At the r2SCAN on HSE06 geometries level, a F–Cl defect pair (F_i–Cl_C) in 4H-SiC (4H phase, net charge -1, total spin 1/2, h site of the C sublattice, approximate point group C1) shows a net spin on all the C atoms of 0.29 electrons, a net spin on all the Cl atoms of 0.02 electrons, a net spin on all the F atoms of 0.00 electrons and a net spin on all the Si atoms of 0.68 electrons.